The (001) surface of Pt2GaGe [P21/m] (slab: large) was studied in the study of adsorption in BEEF-vdW (on RPBE's structures), where its standard deviation of the oxygen adsorption energy over the BEEF-vdW ensemble equals 0.15 eV, its Bayesian error estimate for the CO adsorption energy (BEEF-vdW) equals 0.39 eV and its standard deviation of E_ads(O) − E_ads(CO) over the BEEF-vdW ensemble equals 0.49 eV.
The (112) surface of MgPt2Sn3 [I-42d] (slab: large) was studied in the study of adsorption in BEEF-vdW (on RPBE's structures), where its standard deviation of the oxygen adsorption energy over the BEEF-vdW ensemble equals 0.33 eV, its Bayesian error estimate for the CO adsorption energy (BEEF-vdW) equals 0.13 eV and its standard deviation of E_ads(O) − E_ads(CO) over the BEEF-vdW ensemble equals 0.40 eV.
The (001) face of Sc15Hf6Hg4Cd2B36 [C2/m] (slab: large) was studied in the study of adsorption in BEEF-vdW (on RPBE's structures), where its standard deviation of the oxygen adsorption energy over the BEEF-vdW ensemble equals 0.24 eV.
The (10-11) surface of Ag4MgAl3O8 [R-3m] (slab: large) was studied in the study of adsorption in BEEF-vdW (on RPBE's structures), where its standard deviation of the oxygen adsorption energy over the BEEF-vdW ensemble equals 0.13 eV, its Bayesian error estimate for the OOH adsorption energy (BEEF-vdW) equals 0.39 eV and its standard deviation of E_ads(O) − E_ads(OOH) over the BEEF-vdW ensemble equals 0.30 eV.
The (0001) surface of LiHf2ZrS6 [P-31m] (slab: large) was studied in the study of adsorption in BEEF-vdW (on RPBE's structures), where its standard deviation of the oxygen adsorption energy over the BEEF-vdW ensemble equals 0.40 eV.